Computed values

When Tc on Ga's site in InGaZnO4 (space group P2/m) (Ga and Zn ordered in rows, charge +2, spin 1, about Cs symmetry, nucleus: Ga with 4 O at 1.85 to 1.90 Å, 3.26 Å from the atom with the most spin) is calculated with PBEsol on HSE06 geometries, the CQ(⁶⁹Ga) is 9.50 MHz and the spin-up minus spin-down electron count in the atom's Voronoi cell is 0.009 electrons. We ran DD-PBE0 on HSE06 geometries on the complex formed by oxygen-site fluorine and silicon-site phosphorus (F(O)–P(Si)) in α-quartz silica (space group P3₂21, no. 154) (charge -1, spin 1/2, about C1 symmetry, nucleus: O with 1 Si at 1.60 Å and 1 P at 1.74 Å, 1.74 Å from the atom with the most spin) (remark: this charge is never the stable one) and found that its ¹⁷O isotropic hyperfine coupling constant is -141 MHz, its anisotropic ¹⁷O hyperfine coupling constant b (A∥ = a + 2b) is -18.7 MHz, its quadrupolar coupling constant χ of oxygen-17 is -6.23 MHz and its spin-up minus spin-down electron count in the atom's Voronoi cell is 0.122 electrons.